Calculated properties

crystal & theory & remark & result \\
\hline
RbHgF$_3$(110) (Pm-3m) with a Be(0001) (P6$_3$/mmc) overlayer & r2SCAN+rVV10 with HSE06 band edges & this method failed a lab check: a barrier's change between two metals on one substrate & electron Schottky barrier 0.10 eV; hole Schottky barrier 2.13 eV \\
Pm-3m HoMg(110) on I-42m Ag2BaGeS4(110) & r2SCAN+rVV10 with HSE06 band edges & this method failed a lab check: a barrier's change between two metals on one substrate; 4f levels left out & electron Schottky barrier 0.37 eV; hole Schottky barrier 1.26 eV \\
As(0001)/ML α-In$_2$Se$_3$ (octahedral In down) junction & r2SCAN+rVV10 with HSE06 band edges & this method failed a lab check: a barrier's change between two contacts, against spectra & electron Schottky barrier -0.235 eV; hole Schottky barrier 1.773 eV \\
Li$_2$O(111) (Fm-3m) with a Sn(100) (I4$_1$/amd) overlayer & r2SCAN+rVV10 with HSE06 band edges & this method failed a lab check: a barrier's change between two metals on one substrate & electron Schottky barrier 4.50 eV; hole Schottky barrier 2.17 eV \\
Mg$_2$Sn(111) (Fm-3m) with a PtCoO$_2$(0001) (R-3m) overlayer & r2SCAN+rVV10 with HSE06 band edges & this method failed a lab check: a barrier's change between two metals on one substrate & electron Schottky barrier 0.04 eV; hole Schottky barrier 0.00 eV \\
CrP$_2$ contact on Ge(111) & r2SCAN with HSE06 band edges & this method failed its lab check & electron Schottky barrier 0.68 eV; hole Schottky barrier -0.02 eV \\
Tm on GaP(001) & r2SCAN with HSE06 band edges & this method failed a lab check: a barrier's change between two contacts on one III–V crystal; this method failed a lab check: a barrier's change between two nitrides or other such compounds on Si or Ge; 4f levels left out & electron Schottky barrier 1.01 eV; hole Schottky barrier 1.22 eV \\
amorphous Zn$_{0.8}$Sr$_{0.2}$O/GaN stack & r2SCAN with hybrid band edges & a learned potential made the glass; this method failed a lab check: barrier for electrons & conduction-edge offset (Zn0.8Sr0.2O minus GaN) -0.21 eV \\